Computed values

RPBE//rev-vdW-DF2 run on adlayer of cod on Al/Cu-terminated θ-CuAl2(101), 1.41 nm² cell, cod: 1,5-cyclooctadiene (remark: not checked against measurements; at best metastable in rev-vdW-DF2; a forced packing, past saturation) finished: average chemisorption or physisorption energy per adsorbate at 4.3 per nm², negative if bound = 2.21 eV
rev-vdW-DF2 run on C2H4 overlayer on Ir(100), slab area 1.19 × 10⁻¹⁴ cm² per cell finished: average chemisorption or physisorption energy per adsorbate at 5.9 per nm², negative if bound = -1.41 eV, average chemisorption or physisorption energy per adsorbate at 6.7 per nm², negative if bound = -1.33 eV